Calculated properties

The P–Al complex (P_Si–Al_Si) in sinoite (Si2N2O) (charge +1, spin 1/2, about C1 symmetry, nucleus: O with 2 Si at 1.62 Å, 2.68 Å from the atom with the most spin) was studied in hybrid DFT (HSE06), where its ¹⁷O HFC principal value Aii (lowest in magnitude) equals 0.19 MHz, its ¹⁷O HFC principal value Aii (second largest in magnitude) equals 0.28 MHz, its ¹⁷O principal hyperfine coupling constant (largest in magnitude) equals -15.6 MHz and its core-polarization contribution to the ¹⁷O isotropic hyperfine coupling constant equals 4.12 MHz.
Zn_5 on single-layer MoS2 (lowest-energy structure found, unreacted with the surface) was studied in rev-vdW-DF2 (remark: the same calculation in r2SCAN+rVV10 missed its lab check; a larger cell may hold a lower, longer shape), where its average adatom–adatom binding energy per atom of the cluster, isolated-adatom reference (positive = attractive) equals 0.18 eV, its dissociation energy for loss of one atom as an isolated adatom equals 0.29 eV, its E/atom above the bulk metal equals 0.77 eV, its mean adsorption energy per atom relative to free atoms (positive = exothermic) equals 0.34 eV and its dissociation energy into adsorbed 3-atom and 2-atom clusters equals 0.37 eV.
Within LAK on r²SCAN geometries, S-doped AlP (F-43m, 3.8×10²⁰ cm⁻³, 1.56% of P sites substituted) (periodically repeated neutral dopants, lattice constants fixed at the undoped r2SCAN values, no SOC) (remark: not checked against measurements) is found to have a band velocity at EF normalised to the undoped value after correction for band folding by the dopant array of 1, a spectral weight of the unfolded band at the Fermi surface of 95 %, a S character of the band at the Fermi surface of 2.0 % and a band weight on replaced host atom (undoped, at FS) of 0.7 %.
Interstitial H next to interstitial H in β-Si3N4 (P63/m) (net spin 0 μB at charge +2 and 1 μB at charge +1) was studied in HISS (remark: one charge is never the lowest (negative U); the pair isn't bound at some charges), where its configuration coordinate displacement ΔQ for the +2/+1 transition equals 1.95 amu^½ Å and its ΔR_max between charge states +2 and +1 equals 1.43 Å.
Within rev-vdW-DF2, an ordered monolayer of the phosphonic acid C6H7O3P (R-PO(OH)2 → RPO3H* + H*, R = phenyl, H* on a surface anion) on pristine (110) surface of rutile GeO2 (1-molecule cell, 2.8 molecules/nm²) (remark: this kind of calculation missed its lab check; sensitive to the slab's thickness; such tilts were far too large) is found to have a chain tilt with respect to the substrate normal of 37 degrees.
the reaction Cu(hfac)(cod)* → Cu(cod)* + hfac* on Al-terminated θ-CuAl2(001) precovered with 21.9 Cu per nm² (1.83 nm² cell, cod: 1,5-cyclooctadiene, hfac: hexafluoroacetylacetonate) was studied in rev-vdW-DF2 (remark: this method missed its lab check on clean surfaces' barriers; the saddle has no imaginary mode on a rigid slab; the surface itself rearranges; counts from the reactant's rearranged layer; the layer is metastable; an earlier saddle may be higher), where its ETS relative to the gas-phase reactant equals -1.98 eV.
Within hybrid DFT (HSE06), the S–B complex (S_O–B_Si) in α-quartz SiO2 (P3221) (charge +2, spin 1/2, about C1 symmetry, nucleus: O with 2 Si at 1.60 to 1.65 Å, 2.97 Å from the atom with the most spin) is found to have a ¹⁷O HFC principal value Aii (lowest in magnitude) of -7.31 MHz, a ¹⁷O HFC principal value Aii (second largest in magnitude) of -7.46 MHz, a ¹⁷O principal hyperfine coupling constant (largest in magnitude) of -13.4 MHz and a core-polarization contribution to the ¹⁷O isotropic hyperfine coupling constant of 1.17 MHz.
Within rev-vdW-DF2, an ordered monolayer of the amine C6H7N (R-NH2 → RNH2*, R = phenyl) on clean tantalum (110) surface (2-molecule cell, 3.72 molecules/nm²) (remark: not checked against measurements) is found to have a Φ_bare of 5.02 eV.
Within HSE06 on r²SCAN+rVV10 geometries, cubic zinc-blende AlN with 12.5% of the cations substituted by Mg and 12.5% by Hf (fully relaxed, single Al36Mg6Hf6N48 SQS) (remark: not checked against measurements) is found to have an energy difference from the wurtzite phase, E − E_wurtzite of 40.5 meV per formula unit.
An O atom (of a hydroxyl; neighbours Ga at 1.86 Å (which has 5 O), In at 2.24 Å (6 O); H at 0.996 Å; 1.0 Å from the defect) at interstitial H (charge +1; as a hydroxyl; nearest metals Ga at 2.4 Å, In at 2.6 Å, In at 2.8 Å, In at 2.9 Å and Zn at 3.2 Å) in amorphous In-Ga-Zn oxide (In:Ga:Zn = 10:1:1) (1 eV broadening, energy scale calibrated to ZnO's measured peak) was studied in r²SCAN with a full core hole (remark: such values missed their lab check; a learned potential made the glass; includes a lasting rearrangement of the glass), where its O K-edge absorption onset at a cross section of 0.25 Mb equals 533.74 eV, its center of mass of the O K-edge XAS spectrum between 528 and 548 eV equals 539.31 eV, its position of the 1st of 3 absorption peaks at the O K edge equals 535.5 eV, its photon energy of O K-edge absorption peak 2 of 3 equals 538.6 eV and its E_peak (O K-edge absorption, peak 3 of 3) equals 546.1 eV.
Within RPBE//rev-vdW-DF2, the elementary step Al(CH3)Cl2* → AlCl2* + CH3* on the Al-terminated D0₂₃-ZrAl3(110) slab is found to have an ETS − EIS, with the adsorbed reactant as initial state of 0.34 eV and an ETS relative to the gas-phase reactant of -0.76 eV.
A suspended 1.04 nm diameter [100]-oriented nanowire of orthorhombic TiSi2 (Cmcm) (21-atom Ti7Si14 repeat unit, axial transport at 300 K) was studied in DFT (r2SCAN) (remark: not checked against measurements), where its ballistic conductance at -0.2 eV relative to the Fermi level equals 6.64 G₀, its ballistic conductance at -0.1 eV relative to the Fermi level equals 7.21 G₀, its ballistic conductance at +0.1 eV relative to the Fermi level equals 5.45 G₀ and its ballistic conductance at +0.2 eV relative to the Fermi level equals 2.70 G₀.
Within RPBE//rev-vdW-DF2, the bond scission step SiH2Cl2* → SiHCl2* + H* on the Ni/Si-terminated (111) facet of NiSi at an initial coverage of 6.9 Cl* per nm² (surface cell area 1.16 nm²) (remark: the reactant is unbound in this method, so this means little) is found to have an ETS − EIS, with the adsorbed reactant as initial state of 1.42 eV.
zinc blende GaN:As with As on 2.08% of anion sites (fully relaxed Ga48N47As supercell) was studied in DFT (PBEsol) (remark: not checked against measurements), where its energy difference from the wurtzite phase, E − E_wurtzite equals 8.9 meV per formula unit.
Within DFT (r2SCAN), the oxygen vacancy with added hydrogen near the interface between SiO2 and (001) silicon (1.1 Å deep in a-SiO2, measured from interface 1) (remark: one site in one model; not checked against measurements) is found to have an energy released on binding a free H atom, with the defect in charge state +1 both before and after of 4.16 eV, an energy released on binding a free H atom, with the defect in charge state 0 both before and after of 1.04 eV, a binding energy relative to an isolated H atom with the Fermi level at the Si valence band maximum (positive = bound) of 2.12 eV, a binding energy referenced to a single H atom in vacuum (Fermi level midway between the Si VBM and CBM, positive for exothermic binding) of 1.74 eV and an energy required to remove H as a free atom with EF at the bottom of the Si conduction band of 1.36 eV.
Within r²SCAN+rVV10, a Cl atom (in Cl2Si; bonded to Si, and to Ti of the surface; one of 2 alike) of the adsorbed product of the step SiCl3* → SiCl2* + Cl* (earlier: Si2Cl6 dissociates at its bond to SiCl3; SiCl3 = trichlorosilyl) on bare, unpassivated (100) TiN (coverage = 0.86/nm2) (remark: the program warned about the relaxation's electronic state; the product may have lower forms) is found to have a d(Cl–Si) of 2.14 Å, an adsorbate–substrate bond distance d(Cl–Ti) of 2.74 Å and a perpendicular height above the outermost heavy atom of the adsorbate-free substrate of 2.6 Å.
the reaction HCl* + O* → OH* + Cl* on Mo/N-terminated β-Mo2N(001) was studied in harmonic transition-state theory on optB88-vdW//rev-vdW-DF2 (remark: the same calculation in rev-vdW-DF2 missed its lab check on barriers; no saddle, as the path falls straight to the products), where its 200 °C forward rate constant per site at unit coverages, log10(k/s⁻¹) equals 11.3, its 300 °C forward rate constant per site at unit coverages, log10(k/s⁻¹) equals 11.3, its 400 °C forward rate constant per site at unit coverages, log10(k/s⁻¹) equals 11.3 and its log10 of the reverse rate coefficient in s⁻¹ per surface site at 300 °C, for unit coverages of the reacting species equals -0.8.
Within hybrid DFT (HSE06), Sb on Ga's site in zinc-blende GaP (F-43m) (net spin 0 μB at charge 0 and 1 μB at charge -1) (remark: such barriers missed their lab check, and real ones can be far lower) is found to have a classical thermal barrier for electron capture from the 1D configuration-coordinate model, starting charge state 0 of 0.04 eV.
An O atom (bonded to C, and to Ti of the surface) of intact adsorbed acetylacetone (enol) on fluorinated anatase TiO2(101), with 5.2 terminal F and 5.2 bridging F per nm² (coverage 0.86 per nm²) was studied in HSE06 ΔSCF on r²SCAN+rVV10 geometries (remark: its lab check passed, but had no case like this; a bond of the surface opens), where its O 1s BE (vs. E_vac of the adsorbate-free surface, one-point calibration to experiment) equals 538.68 eV and its O 1s core-level shift with respect to the substrate line equals 1.14 eV.
Within DD-RSH-CAM, a Nb dopant on a Bi site in rhombohedral Bi2Se3 (remark: this method missed its lab check on levels) is found to have a no-phonon line energy for hole trapping by the defect in charge state +1 of 0.52 eV, a lattice relaxation energy for hole capture by the +1 charge state of 0.20 eV, an average phonon energy ⟨ħω⟩ for hole trapping at a defect of charge +1 of 20 meV, a lower bound on the Huang–Rhys factor S for hole capture in charge state +1 of 10.2, a classical barrier for nonradiative hole capture in charge state +1 of 0.12 eV and a PL peak position for radiative hole capture by the +1 charge state of 0.32 eV.
gaseous GaH3(C2H4) (name: (ethylene)trihydridogallium) was studied in binary-encounter-Bethe (BEB) theory on G0W0 levels//ωB97X-D3(BJ) (remark: not checked against measurements), where its electron-impact total ionization cross section (TICS) at 100 eV equals 9.63 Å², its electron-impact total ionization cross section (TICS) at 200 eV equals 7.72 Å², its electron-impact total ionization cross section (TICS) at 500 eV equals 4.71 Å² and its electron-impact total ionization cross section (TICS) at 1000 eV equals 2.95 Å².
Within optB86b-vdW, monolayer SnSe2 on a polar monolayer of α-In2Se3-type Al2Se3 (1×1 on 1×1 cells, the polar layer strained to fit, the polar layer's dipole away from SnSe2, which lies on its sixfold side) (remark: not checked against measurements) is found to have an absolute VBM position (referenced to the vacuum above) of -6.120 eV and a conduction band edge with respect to the vacuum level above the slab of -5.380 eV.
Si2H6 adsorbed at 0.7 iPr-DAD nm⁻² precoverage on the Si-terminated CoSi2(111) surface (1.49 nm² cell, iPr-dad: 1,4-diisopropyl-1,4-diazabutadiene) was studied in RPBE//rev-vdW-DF2 (remark: the same calculation in rev-vdW-DF2 missed its lab check on clean surfaces; the clean surface's cell may differ in width), where its shift in adsorption energy vs. the clean surface (positive if weaker) equals 0.02 eV.
Within HSE06 ΔSCF, an O atom (bonded to 2 Si at 1.60 to 1.67 Å with an angle of 140°; 3.3 Å from the defect's centre; 0.4 Å into the amorphous SiO2 from the interface) at a Si dangling bond (backed by three Si, a centre of the Pb family) (charge -1; 0.6 Å into the Si0.75Ge0.25 from the interface) in a stack of SiO2 on the (110) surface of Si0.75Ge0.25 constrained in plane to the silicon lattice (remark: atoms' shifts narrowly missed their lab check; one small model of the interface) is found to have an O 1s BE shift (reference: mean peak position inside the amorphous SiO2, defect absent) of -1.55 eV.